Calculated properties

reaction PF* → F* + P* on Ni/Si-terminated NiSi(010) (axes b < a < c) / rev-vdW-DF2 / dTS(F-P), breaking bond: 1.76 Å / magnitude of the TS imaginary frequency with the slab atoms held fixed: 115 cm-1 / net adsorbate charge at the transition state from Bader analysis: -0.67 e / ZPE correction to the forward barrier: -0.03 eV